Simulation summary

Within optB86b-vdW, Al7Ge9Te8 [R3m] is found to have an E_form of -0.22 eV per atom. Within HSE, NaNb3O8 [Pmmn] is found to have an E_form of -2.69 eV per atom.